Relaxed structures from a DFT study of the gas-phase protolysis Si(CH3)(OH)3 + H2O → Si(OH)4 + CH4

They can include metastable forms and fragments. Learned potentials proposed many of the starting structures.

The reactants' complex (1 C, 8 H, 4 O and 1 Si atoms, singlet), relaxed in ωB97X-D3(BJ):
14
pbc="F F F"
C 1.183 -0.156 1.782
H 1.538 -1.177 1.574
H 0.683 -0.157 2.762
H 2.056 0.512 1.848
Si 0.012 0.407 0.473
O -0.323 1.985 0.799
H -1.13 2.345 0.42
O -1.327 -0.516 0.408
H -1.601 -0.826 -0.475
O 0.691 0.293 -1.052
H 1.343 0.964 -1.273
O -1.394 -1.074 -2.344
H -0.526 -0.646 -2.231
H -1.205 -1.954 -2.69
